Calculated properties

gaseous SiMe3(CF3), name: trimethyl(trifluoromethyl)silane / G0W0@ωB97X-D3(BJ)//ωB97X-D3(BJ) / BE of occupied level 7 (levels counted from the highest, degeneracies grouped): 14.9 eV / BE of occupied level 8 (levels counted from the highest, degeneracies grouped): 15.3 eV / BE of occupied level 9 (levels counted from the highest, degeneracies grouped): 15.9 eV / BE of occupied level 10 (levels counted from the highest, degeneracies grouped): 16.3 eV / BE of occupied level 11 (levels counted from the highest, degeneracies grouped): 19.3 eV / BE of occupied level 12 (levels counted from the highest, degeneracies grouped): 19.4 eV
AlSc in Pm-3m, #221, free-standing (110) slab, 4.06 nm thick,, 17-atomic-layer-thick film / DFT (r2SCAN) / relaxed interlayer distance between layers 1 and 2 from the top: 2.391 angstrom / relaxed interlayer distance between layers 2 and 3 from the top: 2.440 angstrom / relaxed interlayer distance between layers 3 and 4 from the top: 2.366 angstrom
a-SiBCN (8 at.% H, Si28B24N54C8H10 supercell), reaction B-C + CH3OH → B-OCH3 + H-C of one molecule with one B-C bond, at one 1.55 Å bond picked as typical, with the attacked B bonded to 2 N and 1 C, and the leaving C to 2 B and 2 Si at angles of 99°, 111° and 118° to the bond, with the molecule beside it, before it reacts / r²SCAN+rVV10 (remark: the glass is a bond-switching model) / B–C distance for the scissile bond (attacked to departing atom): 1.55 angstrom / d(B–O) between the attacked atom and the O from the molecule: 3.77 angstrom / internuclear distance r from the transferred H to the O of the attacking molecule: 0.99 angstrom / C···H distance (leaving atom to transferred atom): 6.10 angstrom
amorphous oxide of In and Ga in the atomic ratio 3:1, In atom (neighbours O at 1.99, 2.01, 2.08 and 2.13 Å; nearest metal Ga at 3.14 Å; 2.59 Å from the defect) at interstitial H (charge +1; as a hydroxyl; nearest metals Ga at 2.5 Å, In at 2.6 Å, In at 2.9 Å, In at 3.0 Å and In at 3.1 Å) / LAK ΔSCF on r²SCAN geometries (remark: not checked against measurements; a learned potential made the glass; without the cell's charged background, about 0.2 eV higher per unit of positive charge) / In 3d XPS binding energy shift vs. the mean over In atoms in the defect-free film: 0.76 eV
bare Rh(111), gain peak (mostly the umbrella of CH3 bonded to In) in the infrared difference spectrum (after less before, reacting groups only, field normal to the surface, 20 cm-1 line width) of the step InMe3 → InMe2* + Me*, 1.0 nm² cell / r²SCAN+rVV10 (remark: such values missed their lab check in r2SCAN+rVV10; the product may have lower forms) / band position (harmonic approximation): 1121 1/cm
3C-CSi in F-43m, #216, Cl incorporated on the C sublattice, +2 charge state with 1 unpaired e⁻ / r²SCAN + T-matrix (remark: not checked against measurements; the defect's scattering is probably a little low; a charged defect's resonance can depend on the cell's size; leaves out scattering by the defect's spin or reorientation) / lowest resonant phonon-scattering frequency, sharp or broad, from the scattering phase shifts: 6.1 THz
Co substituting for Ni at the Σ9 (221)[1-10] symmetric tilt grain boundary in CsCl-type NiAl, 4.06 solute atoms per nm² / PBEsol + Landauer transport (remark: the same calculation in r2SCAN missed its lab check on pure metals' clean boundaries; a lower structure may exist; the solute hardly binds there; the solute's site lies off the boundary plane; what a magnetic solute adds depends strongly on the functional; the functionals differ on the solute's moment; may not be converged; its magnetic state is unsure) / spin-up resistance-area product: 2.13 fΩ m² / spin-down specific resistance: 2.13 fΩ m²
bare β-Ga2O3(010), C atom (in C6H18HfN3; bonded to 3 H and N; 2.0 Å above the adsorbate-free surface's top heavy atom; one of 5 alike) of the adsorbed product of the step Hf(NMe2)4 → Hf(NMe2)3* + NMe2*, coverage 0.73 per nm² / r²SCAN ΔSCF on r²SCAN+rVV10 geometries (remark: not checked against measurements; the surface is metastable, as it has a lower form; the product may have lower forms) / C 1s core-level shift (CLS) vs. C bonded to 3 H and N in gas-phase TDMAH, averaged over 8 such atoms: 0.61 eV / initial-state term of the C 1s BE shift, ref. C bonded to 3 H and N in gaseous Hf(NMe2)4 (average of 8 such atoms): 1.78 eV / ΔBE_final(C 1s) vs. gas-phase TDMAHf, C with 3 H and N neighbours, mean over 8 such atoms: -1.17 eV
Sb substituting for Si at the coincidence interface of tetragonal MoSi2(110) with TiN(001), one solute atom per 1.06 nm², matched at 6:12 surface cells, rotated by 1.7°, TiN strained by 2.7% and -3.8% / DFT (r2SCAN) (remark: not checked against measurements; an idealized interface, with no sites tried inside the TiN) / substitutional-solute segregation energy to the MoSi2 fracture surface from bulk MoSi2 (negative for favorable segregation): -2.62 eV
HfF4(100) with a single HfF4 unit added, reaction HfBr3* + F* + HBr(g) → HfBr4* + HF(g) at the added Hf atom (originally bonded to 6 F), in-plane supercell area: 1.52 nm2 / rev-vdW-DF2//r²SCAN+rVV10 (remark: not checked against measurements; a state may be metastable) / reaction energy of ligand uptake: 0.39 eV
the reaction CH3OH* → CH3O* + H* on Al-terminated Ni2Al3(10-11) / RPBE//rev-vdW-DF2 (remark: not checked against measurements) / reaction energy with each species adsorbed separately: -1.40 eV
θ-Al2O3 in C2/m, Mg on Al's site, on the Al site with 6 O neighbours at a mean 1.93 Å, net spin 1 μB at charge 0 and 0 μB at charge -1 / HISS (remark: this method missed its lab check) / ε(0/−1) − Ev: 1.16 eV / Ec − ε(0/−1): 6.68 eV [experimental value: Al2O3 (phase not stated): defect level above the valence band 0.7 eV (for Mg, acceptor, Al site, hole emission energy, thermal annealing kinetics)]
pristine Cu(111), C atom (bonded to 3 H and N; one of 6 alike) of intact adsorbed P(NMe2)3, adsorbate coverage of 1.14 per nm² / RPBE ΔSCF on r²SCAN+rVV10 geometries (remark: not checked against measurements; the hole is probably overscreened in this small cell) / core-level C 1s binding-energy shift (relative to C bonded to 3 H and N in gaseous P(NMe2)3, after adding the adsorbate-free surface's work function): -0.65 eV
Mo(110), with half a layer of O in threefold hollows (2×1), reaction MoO2Cl2 → MoO2Cl* + Cl* (dissociative adsorption), 1.12 nm² cell / r²SCAN+rVV10 (remark: its electronic state is in doubt; other bonds change too) / QTAIM (Bader) charge of the reacting Cl atom at the transition state: -0.59 e
HfO4Zr in Pc, #7, Pt incorporated on the Hf sublattice, polar orthorhombic phase, Hf and Zr in alternate (001) planes, charge +1, spin 1/2, about C1 symmetry, nucleus: Pt with 6 O at 1.92 to 2.06 Å, part of the defect, 1.92 Å from the atom with the most spin / hybrid DFT (HSE06) (remark: transition-metal guests' couplings missed their lab check; the orbital term is left out, and may be large) / anisotropic ¹⁹⁵Pt hyperfine coupling constant b (A∥ = a + 2b): -128 MHz
monoclinic HfO2 in P21/c, #14, pair made of Ta incorporated on the Hf sublattice and Sr incorporated on the Hf sublattice, charge 0, spin 1/2, about C1 symmetry, nucleus: Sr with 7 O at 2.32 to 2.47 Å, part of the defect, 2.37 Å from the atom with the most spin / r²SCAN on HSE06 geometries (remark: the isotropic part lacks core polarization) / isotropic ⁸⁷Sr hyperfine coupling constant: -21.7 MHz / dipolar hyperfine coupling constant T of ⁸⁷Sr (A∥ = a_iso + 2T): -5.70 MHz
amorphous oxide of In and Zn in the atomic ratio 2:1, O atom (bonded to 3 In; 2.41 Å from the defect) at interstitial H (charge +1; as a hydroxyl; nearest metals In at 2.6 Å, In at 2.6 Å, In at 2.9 Å, In at 3.4 Å and In at 3.5 Å) / DFT (r2SCAN) (remark: such values missed their lab check; a learned potential made the glass; the sign means little, as η is near 1) / ¹⁷O C_Q: 4.56 MHz / electric-field-gradient (EFG) asymmetry η: 0.95
Si, pair made of a N substitutional and an Al substitutional, μ_tot(q = 0) = 0 μB, μ_tot(q = -1) = 1 μB / DFT (r2SCAN) (remark: such values missed their lab check) / PL band width W(0 K) for hole capture by the -1 state: 0.08 eV
the aqueous cleavage of the In-O bond of InCl2(H2O)-OIn(OH)2(H2O) (a cluster model of In2O3) by water, 3 further explicit waters, in pure water, hydrolysis / ωB97M-V/SMD//B3LYP-D4 (remark: this method missed its lab check; the metal has fewer neighbors than in many solids, so may react far more easily than its film; the metal may hold too few waters; ωB97M-V's barriers on metals are below measured ones; forms with a further bridge, which can be much lower, were left out) / in vacuo electronic energy contribution to the free energy of activation at 25 °C: 65.4 kJ/mol / implicit-solvent correction to the activation free energy at 25 °C: -18.3 kJ/mol / zero-point energy contribution to the Gibbs free energy of activation at 25 °C: -7.8 kJ/mol / thermal enthalpy component of the free energy barrier at 25 °C: 0.6 kJ/mol / entropy correction (-TΔS) to the Gibbs activation energy at 25 °C: -2.1 kJ/mol
GaN, pair made of the F interstitial and Ca incorporated on the Ga sublattice, charge -1, spin 1/2, about C1 symmetry, nucleus: Ga with 4 N at 1.93 to 1.97 Å, 1.97 Å from the atom with the most spin / r²SCAN on HSE06 geometries (remark: the isotropic part lacks core polarization; in a test radical the isotropic part was over 25% off the all-electron value) / A_iso(⁶⁹Ga): -75.4 MHz / ⁶⁹Ga anisotropic hyperfine parameter b (A∥ = a + 2b): -2.42 MHz
monoclinic ZrO2 in P21/c, Al on Zr's site next to La on Zr's site, charge -1, spin 1/2, about C1 symmetry, nucleus: La with 7 O at 2.24 to 2.52 Å, part of the defect, 2.5 Å from the atom with the most spin / DD-PBE0 on HSE06 geometries (remark: this charge is never the stable one) / N↑ − N↓ in the atom's Voronoi cell: 0.013 electrons
bare (101) surface of anatase TiO2, surface Ti atom (bonded to 5 O, and to I of the adsorbate; 0.8 Å below the adsorbate-free surface's top heavy atom; one of 3 alike) beside intact adsorbed HfI4, adsorbate coverage of 0.86 per nm² / r²SCAN ΔSCF on r²SCAN+rVV10 geometries (remark: its lab check passed, but had no case like this; its calibration, in a metal, may not carry over; less sure, as electrons probably drifted into a level that the hole pulls down; less sure for a transition metal in a compound) / Ti 2p3/2 core ionization energy (relative to the vacuum level of the surface with no adsorbate, calibrated using one experimental peak): 462.93 eV
H_i defect in amorphous In-Sn-Zn oxide, cation ratio In:Sn:Zn = 4:1:1, sample mean / HSE06 + transition-state theory with r²SCAN prefactors (remark: a learned potential made the glass; the activation energy is too high, to judge by measurements on In-Ga-Zn oxides) / activation energy for defect diffusion (charge +1, 100–400 °C): 1.21 eV
[Ge(C4H4O6)(H2O)] (solvent: water), distorted trigonal pyramidal, singlet, ligand bound by 1 alcohol O and 1 carboxyl O, protonated at alcohol O and carboxyl O; ligand, in any protonation state: L-tartrate / B3LYP-D4/C-PCM with no outer waters / bond length between germanium and the ligand's alcohol O: 1.870 angstrom / Ge-O(carboxy) bond length: 1.968 angstrom / d(Ge–OH2): 2.152 angstrom